Calculated properties

crystal  space group  case  experiment  method  remark  result
monoclinic platinum vanadium selenide PtV2Se6  C2/m  no spin  -  r²SCAN+D3(BJ)  -  density of states N(E) averaged over approximately EF ± 0.4 eV 0.575 states/eV per atom; energy relative to the ferromagnetically initialized configuration 208.3 meV per V atom
orthorhombic Mo-Co-Ti compound MoCo6Ti5  Cmmm  -  -  r²SCAN+rVV10  -  density of states N(E) averaged over approximately EF ± 0.4 eV 0.560 states/eV per atom; electron spin polarization in an energy window around EF 58.44 %; largest local spin magnetic moment μ_spin 1.526 μB
triclinic C12H8Br2AuN4  P-1  at 5 GPa  -  MS-PBEl  doubtful: the average over energy may be far from the value at the Fermi level itself, and can even change the other way  density of states N(E) averaged over approximately EF ± 0.4 eV 0.104 states/eV per atom
monoclinic MoWCoNi2Si4  C2  at 8 GPa  -  BEEF-vdW  -  density of states N(E) averaged over approximately EF ± 0.4 eV 0.520 states/eV per atom
HfTaMo2O8  C2/m  -  -  PBEsol  -  density of states N(E) averaged over approximately EF ± 0.4 eV 0.364 states/eV per atom; electron spin polarization in an energy window around EF 73.47 %; largest local spin magnetic moment μ_spin 2.010 μB
orthorhombic Cr-Fe-Pt compound CrFePt2  Pmmn  -  -  PBEsol  doubtful  density of states N(E) averaged over approximately EF ± 0.4 eV 0.871 states/eV per atom; electron spin polarization in an energy window around EF -43.71 %; largest local spin magnetic moment μ_spin 2.686 μB; energy relative to the Pmm2 ordering -71.71 meV atom⁻¹
tetragonal Nb-V-Pt compound Nb2VPt  P42/mmc  no spin  -  HSE06  -  density of states N(E) averaged over approximately EF ± 0.4 eV 0.821 states/eV per atom; energy relative to the ferromagnetically initialized configuration 293.7 meV per V atom
hexagonal manganese cobalt germanide Mn2Co3Ge  P63/mmc  -  -  PBEsol  -  density of states N(E) averaged over approximately EF ± 0.4 eV 1.165 states/eV per atom; electron spin polarization in an energy window around EF -35.24 %; largest local spin magnetic moment μ_spin 3.321 μB
monoclinic Mg-Pb-Cu-In compound Mg3Pb3Cu4In4  C2/m  C2/m order with 100% unlike pairs  -  optPBE-vdW  -  density of states N(E) averaged over approximately EF ± 0.4 eV 0.358 states/eV per atom
PdMn  P4/mmm  -  PdMn (CuAuI type, P4/mmm): ordered moment 4.4 μB (for Mn, 298 K, neutron diffraction)  PBEsol  -  density of states N(E) averaged over approximately EF ± 0.4 eV 0.544 states/eV per atom; polycrystalline shear modulus in the Voigt-Reuss-Hill approximation 78.64 GPa; Hill Young's modulus EH 201.4 GPa; largest local spin magnetic moment μ_spin 3.709 μB; polycrystalline Poisson's ratio ν (Hill average) 0.280; speed of sound (longitudinal, polycrystalline) 5.177 km s⁻¹
trigonal Fe-Co-Ga compound Fe2Co3Ga  P-3m1  -  -  PBEsol  -  density of states N(E) averaged over approximately EF ± 0.4 eV 0.641 states/eV per atom; electron spin polarization in an energy window around EF -40.13 %; largest local spin magnetic moment μ_spin 2.748 μB
cubic lutetium copper selenide LuCu6Se8  Fm-3m  -  -  PBEsol+SOC  -  density of states N(E) averaged over approximately EF ± 0.4 eV 0.333 states/eV per atom
GaAl5N5Sb  P3m1  +2.25% biaxial strain in the (0001) plane  -  r²SCAN+rVV10  -  density of states N(E) averaged over approximately EF ± 0.4 eV 0.095 states/eV per atom; elastic strain energy 14.80 meV atom⁻¹; avg. in-plane stress (+ = tension) 7.864 GPa
La3Pd4Cd4  Immm  -  -  r²SCAN  -  density of states N(E) averaged over approximately EF ± 0.4 eV 0.555 states/eV per atom; polycrystalline shear modulus in the Voigt-Reuss-Hill approximation 18.20 GPa; Hill Young's modulus EH 50.77 GPa; polycrystalline Poisson's ratio ν (Hill average) 0.395; speed of sound (longitudinal, polycrystalline) 3.521 km s⁻¹; transverse acoustic velocity vT in polycrystalline form 1.468 km s⁻¹
cubic barium platinum germanide BaPtGe  P213  -  -  TPSS  -  density of states N(E) averaged over approximately EF ± 0.4 eV 0.295 states/eV per atom
hexagonal iron gold germanide Fe2Au3Ge  P63/mmc  -  -  PBEsol  -  density of states N(E) averaged over approximately EF ± 0.4 eV 0.760 states/eV per atom; electron spin polarization in an energy window around EF -58.10 %; largest local spin magnetic moment μ_spin 2.961 μB
tetragonal La-Y-Li-Cu compound La2Y4Li5Cu  I4/mmm  -  -  PBEsol  -  density of states N(E) averaged over approximately EF ± 0.4 eV 1.187 states/eV per atom
hexagonal Ca-Ga-Sn compound CaGaSn  P63/mmc  -  -  optB88-vdW  -  density of states N(E) averaged over approximately EF ± 0.4 eV 0.180 states/eV per atom
monoclinic ReSnTeS2Se  Cm  +3% biaxial strain in the (010) plane, other dimensions held  -  r²SCAN  -  density of states N(E) averaged over approximately EF ± 0.4 eV 0.375 states/eV per atom; elastic strain energy 9.448 meV atom⁻¹; avg. in-plane stress (+ = tension) 1.822 GPa
monoclinic Nb-V-Mo compound NbVMo4  P21/m  +2.4% biaxial strain in the (001) plane  -  HSE06  -  density of states N(E) averaged over approximately EF ± 0.4 eV 0.462 states/eV per atom; avg. in-plane stress (+ = tension) 9.011 GPa
tetragonal platinum nickel arsenide Pt5NiAs  P4/mmm  -  -  HSE12s  -  density of states N(E) averaged over approximately EF ± 0.4 eV 0.350 states/eV per atom; largest local spin magnetic moment μ_spin 1.810 μB
orthorhombic barium zirconium silver oxide Ba4ZrAgO8  Cmmm  -  -  SOGGA  -  density of states N(E) averaged over approximately EF ± 0.4 eV 0.193 states/eV per atom
PuPt5  R3m  -  -  PBEsol  -  density of states N(E) averaged over approximately EF ± 0.4 eV 1.684 states/eV per atom; largest local spin magnetic moment μ_spin 4.502 μB
Ca2Ag7AuP4  Pm  -2.4% biaxial strain in the (001) plane  -  mBEEF  -  density of states N(E) averaged over approximately EF ± 0.4 eV 0.167 states/eV per atom
tetragonal Hf2Zr6ON  I4/mmm  -  -  r²SCAN  -  density of states N(E) averaged over approximately EF ± 0.4 eV 0.757 states/eV per atom
hexagonal magnesium molybdenum fluoride MgMoF6  P63/mmc  -  -  TM  -  density of states N(E) averaged over approximately EF ± 0.4 eV 0.358 states/eV per atom; electron spin polarization in an energy window around EF 88.20 %; largest local spin magnetic moment μ_spin 1.563 μB
rhombohedral magnesium copper oxide Mg3CuO4  R-3m  -  -  r²SCAN  -  density of states N(E) averaged over approximately EF ± 0.4 eV 0.323 states/eV per atom; electron spin polarization in an energy window around EF -99.97 %; largest local spin magnetic moment μ_spin 0.644 μB
monoclinic HfZrV2Se2Te6  Pm  -  -  rev-vdW-DF2  -  density of states N(E) averaged over approximately EF ± 0.4 eV 0.596 states/eV per atom; electron spin polarization in an energy window around EF 53.06 %; largest local spin magnetic moment μ_spin 1.415 μB
trigonal hafnium tungsten oxide Hf7W6O30  P3  -  -  r²SCAN+rVV10  -  density of states N(E) averaged over approximately EF ± 0.4 eV 0.187 states/eV per atom
trigonal Nb4TeS7  P3m1  -  -  HSE06+D3(BJ)  -  density of states N(E) averaged over approximately EF ± 0.4 eV 0.411 states/eV per atom
cubic yttrium dodecaboride  Fm-3m  -  -  r²SCAN  -  density of states N(E) averaged over approximately EF ± 0.4 eV 0.073 states/eV per atom
tetragonal Pd-Au-Mg compound Pd2AuMg  P42/mmc  +1% uniaxial strain along [110]  -  r²SCAN  -  density of states N(E) averaged over approximately EF ± 0.4 eV 0.276 states/eV per atom; elastic strain energy 0.573 meV atom⁻¹; longitudinal stress in uniaxial tension (+) or compression (−) 1.323 GPa